DFT results

1. α-cristobalite SiO2(101) with 4.9 single silanols per nm², In atom (in CH2In; bonded to C, and to 2 O of the surface) of the adsorbed product of the step O-InMe2* → O-In(CH2)* + CH4 (earlier: InMe3 binds at O-H and loses Me as CH4), coverage 0.61 per nm²: HSE06 ΔSCF on r2SCAN+rVV10 geometries (remark: its lab check passed, but had no case like this; its calibration, in a metal, may not carry over; the product may have lower forms) binding energy Eb of the indium 3d5/2 level with respect to the vacuum level of the surface without adsorbates (calibrated to one measured line) 450.99 eV
2. pristine bixbyite-type In₂O₃(111), surface In atom (bonded to 5 O, and to N of the adsorbate; 1.0 Å below the adsorbate-free surface's top heavy atom; one of 2 alike) beside intact adsorbed SiMe2(NMe2)2, θ = 0.56 nm⁻²: HSE06 ΔSCF on r2SCAN+rVV10 geometries (remark: its lab check passed, but had no case like this; its calibration, in a metal, may not carry over) binding energy Eb of the indium 3d5/2 level with respect to the vacuum level of the surface without adsorbates (calibrated to one measured line) 449.50 eV